Calculated properties

We ran PBEsol on Bi2 La3 S1 [P-3m1, No. 164] and found that its formation enthalpy is -1.41 eV per atom.